Calculated properties

formula  system  method  remark  initial-state ΔBE(O 1s) vs. the O mean in the defect-free film [eV]  initial-state oxygen 1s core-electron binding energy minus that of the same atom without the defect [eV]
low-density non-crystalline InGaZnO4 (mass density 4.75 g/cm³)  O atom (bonded to 2 In and 1 Ga; 2.47 Å from the defect) at interstitial H (charge -1; as a hydroxyl; nearest metals Ga at 2.4 Å, Zn at 2.6 Å, In at 2.8 Å, Zn at 3.3 Å and Zn at 3.4 Å)  r²SCAN  not checked against measurements; a learned potential made the glass; metals trap two of the electrons, and in HSE06 such forms are almost never as stable as charge +1; includes a lasting rearrangement of the glass; without the cell's charged background, about 0.2 eV higher per unit of positive charge; with the core hole its sign may differ  -0.63  -0.32